First-principles data

Formula  Symmetry  Functional  Result
calcium titanium bismuth oxide CaTi2Bi2O  P4/mmm  r²SCAN  calculated band gap 0.0 eV
C2H10AlB5N2O10  Pc  r2SCAN+rVV10  average Bader volume of N 12.5 Å3; average Bader volume of H 4.2 Å3; average Bader volume of Al 3.5 Å3; average Bader volume of B 1.5 Å3; average Bader volume of C 8.1 Å3; average Bader volume of O 16.5 Å3
rubidium chromium iodide RbCrI3  C2/c  r2SCAN+U+rVV10  ΔH_f -1.0 eV/atom
lanthanum tin nitride La3SnN2  Pmmn  r2SCAN+rVV10  average Bader volume of La 23.0 Å3; average Bader volume of Sn 46.0 Å3; average Bader volume of N 17.1 Å3
yttrium chromium zinc carbide Y2Cr4Zn3C3  C2/c  r²SCAN  plasma energy 0.93 eV; root-mean-square Fermi velocity 1.19 ×10⁵ m/s; ρ_0λ product 74.2 ×10⁻¹⁶ Ω m²; lowest free-carrier plasma energy 0.82 eV; plasma frequency along the direction where it is highest 1.01 eV; resistivity–mean free path product along the best axis 64.5 ×10⁻¹⁶ Ω m²
manganese indium hafnium oxide MnIn2HfO6  R3  r2SCAN + SOC  magnetocrystalline anisotropy K -0.12 MJ/m³; MCA energy -0.090 meV per magnetic atom
zirconium cobalt ruthenium silicide ZrCoRuSi2  I-4m2  r²SCAN  magnitude of the Co quadrupole coupling constant 15.8 MHz; highest ν_NQR(Co) 3.39 MHz; electric field gradient V_zz at Ru 2.81 ×10²¹ V/m²; quadrupole asymmetry parameter for ruthenium 0.00; magnitude of the Ru quadrupole coupling constant 31.3 MHz; highest ν_NQR(Ru) 9.39 MHz
palladium bismuth telluride Pd2BiTe  Pbcm  r²SCAN  Fermi-level density of states 0.44 per eV per atom